Simulation summary

WC gives monoclinic Li₃Ga₂AlS₆ (space group C2/m, monoclinic) a formation energy per atom of -1.13 eV per atom.